Calculated properties

Within HSE06, a lead-for-antimony substitution (PbSb) in ScNa2SbTe4 (P2/m) (1 out of 4) is found to have a substitution energy of -0.05 eV.

A titanium-for-vanadium substitution (Ti_V) (6-fold site) in Mo3V3B4 (C2) (1 out of 9) was studied in r2SCAN+rVV10, where its substitution energy equals -0.34 eV.

Within r2SCAN+SOC, a tin-for-platinum substitution (Sn_Pt) in A15 PtV3 (Pm-3n) (1 out of 8) (remark: doubtful: it includes the strain energy of another functional's geometry) is found to have a substitution energy of 1.60 eV.

Within SOGGA, a selenium-for-sulfur substitution (SeS) in PdZr2S4 (I41/amd) (1 out of 16) (remark: doubtful: it includes the strain energy of another functional's geometry) is found to have a substitution energy of 0.49 eV.

An antimony-for-germanium substitution (SbGe) (3-fold site) in Hf2Ge3SiN8 (Cm) (1 out of 6) was studied in HSE06 (remark: doubtful: it includes the strain energy of another functional's geometry), where its substitution energy equals 2.40 eV.

A gold-for-nickel substitution (AuNi) in Ni4Pd4Pt (I4/mmm) (1 out of 12) was studied in TM (remark: doubtful: it includes the strain energy of another functional's geometry), where its substitution energy equals 0.30 eV.

A vanadium-for-tin substitution in A15 SnNb3 (Pm-3n) (1 out of 8) was studied in r2SCAN+SOC, where its substitution energy equals 0.60 eV.

A carbon-for-nitrogen substitution (CN) (next to 3 Hf, 2 N and 3 Ti) in TiZrHfN3 (P-6m2) (1 out of 24) was studied in HSE06 (remark: doubtful: it includes the strain energy of another functional's geometry), where its substitution energy equals 1.68 eV.

A copper-for-platinum substitution (CuPt) in Ni3Pt2 (I4/mmm) (1 out of 10) was studied in r²SCAN, where its substitution energy equals -0.06 eV.

A chlorine-for-sulfur substitution (ClS) (next to 3 Cr and 1 In) in Cr4InCuS8 (F-43m) (1 out of 16) was studied in MACE-MPA-0 (machine-learned potential), where its substitution energy equals 0.08 eV.

A chlorine-for-sulfur substitution (ClS) in WSTe (F-43m) (1 out of 16) was studied in LDA (remark: doubtful: it includes the strain energy of another functional's geometry), where its substitution energy equals 0.33 eV.

Within HSE06, an yttrium-for-scandium substitution (YSc) (site 1 of 3) in Sc5SiS5 (C2/m) (1 out of 20) is found to have a substitution energy of -0.14 eV.

A tin-for-copper substitution (SnCu) (site 2 of 2) in permingeatite (Cu3SbSe4) (1 out of 12) was studied in PET-MAD-S 1.6 (machine-learned potential), where its substitution energy equals 0.71 eV.

A barium-for-strontium substitution (BaSr) (14-fold site) in Sr10Si10O (C2/m) (1 out of 20) was studied in r2SCAN+D3(BJ)+SOC (remark: doubtful: it includes the strain energy of another functional's geometry), where its substitution energy equals 0.82 eV.

Sr substituting for Ba in Ba2Cu6P3 (P-62m) (1 in 6) was studied in mBEEF (remark: doubtful: it includes the strain energy of another functional's geometry), where its substitution energy equals 0.24 eV.

A germanium-for-aluminum substitution (GeAl) in AlSc2Si2 (P4/mbm) (1 out of 6) was studied in PET-MAD-S 1.6 (machine-learned potential), where its substitution energy equals 0.71 eV.